Computed values

compound & system & method & remark & stable charge with the Fermi level at the VBM of amorphous InGa3Zn2O8 [e] & stable charge with the Fermi level at the CBM of amorphous InGa3Zn2O8 [e] \\
\hline
N_O near the a-Al2O3/a-InGa3Zn2O8 interface & distance from interface 1 into the amorphous InGa3Zn2O8: 6.3 Å & TASK & one site in one model; shallow levels aren't counted; includes a wider rearrangement of the stack; a more oxidized form may be more stable & 5 & -1 \\